Calculated properties

With HSE06, we obtain for a neutral interstitial Li atom in monoclinic Zn₂SeTe [Cm, No. 8] (36-atom supercell, elemental reference states) (remark: doubtful: it includes the strain energy of another functional's geometry) a formation energy E_f of 0.91 eV.